First-principles data

monoclinic AgAuI4 in No. 13 by DFT (PBE) => mass density 5.16 g/cm^3, energy relative to competing phases 24 meV/atom, cohesive energy 1.92 eV atom⁻¹
orthorhombic LiTlS2 in No. 33 by r2SCAN meta-GGA => mass density 4.79 g/cm^3, energy relative to competing phases -23 meV/atom, cohesive energy 3.15 eV atom⁻¹
SrNBr in C2/m by r2SCAN meta-GGA => mass density 3.87 g/cm^3, cohesive energy 4.07 eV atom⁻¹, Fermi-level density of states 0.212 per eV per atom
cubic YTaOs4 in No. 216 by DFT (PBE) => mass density 16.72 g/cm^3, energy relative to competing phases 173 meV/atom, cohesive energy 7.73 eV atom⁻¹, Fermi-level density of states 0.73 per eV per atom
tetragonal GeS2 in No. 122 by DFT (PBE) => mass density 2.96 g/cm^3, energy relative to competing phases 23 meV/atom, cohesive energy 3.60 eV atom⁻¹ [expt.: GeS2 (orthorhombic, Fdd2): density 3.01 g/cm³; GeS2 (phase not stated): cohesive energy 3.63 eV per atom (heats of formation)]
hexagonal Lu7Pt3 in No. 186 by r2SCAN meta-GGA => mass density 12.20 g/cm^3, energy relative to competing phases 43 meV/atom, cohesive energy 5.64 eV atom⁻¹, Fermi-level density of states 1.09 per eV per atom
monoclinic KBiO2 in No. 15 by r2SCAN meta-GGA => mass density 6.08 g/cm^3, energy relative to competing phases -51 meV/atom, cohesive energy 3.70 eV atom⁻¹
NaEu3GdS5 in Cm by DFT (PBE) => mass density 5.41 g/cm^3, energy relative to competing phases 15 meV/atom, cohesive energy 4.62 eV atom⁻¹, Fermi-level density of states 0.38 per eV per atom
zinc-blende InSb in F-43m by r2SCAN+rVV10 => mass density 5.67 g/cm^3, energy relative to competing phases -183 meV/atom, cohesive energy 2.92 eV atom⁻¹ [expt.: density 5.775 g/cm³ (298 K), cohesive energy 128 kcal/mol (zincblende)]
tetragonal CaMoO4 in No. 125 by r2SCAN meta-GGA => mass density 4.33 g/cm^3, energy relative to competing phases 43 meV/atom, cohesive energy 5.89 eV atom⁻¹ [expt.: CaMoO4 (powellite, tetragonal, I41/a): density 4.256 g/cm³ (X-ray)]
orthorhombic LaCoSn in No. 62, no spin by DFT (PBE) => mass density 7.90 g/cm^3, cohesive energy 4.59 eV atom⁻¹, Fermi-level density of states 0.54 per eV per atom
hexagonal NaN3 in No. 194 by rev-vdW-DF2 => mass density 1.44 g/cm^3, energy relative to competing phases 374 meV/atom [expt.: NaN3 (hexagonal, R-3m): density 1.846 g/cm³ (293 K)]
orthorhombic TiSnF8 in No. 38 by r2SCAN+rVV10 => mass density 4.23 g/cm^3, cohesive energy 4.68 eV atom⁻¹
CsNaFeO3 in C2/c by r2SCAN+U => mass density 4.68 g/cm^3, energy relative to competing phases 42 meV/atom
tetragonal RbPaS3 in No. 140 by r2SCAN+rVV10 => mass density 4.82 g/cm^3, cohesive energy 5.19 eV atom⁻¹
monoclinic Co2O(PO4) in No. 15 by r2SCAN+U => mass density 4.39 g/cm^3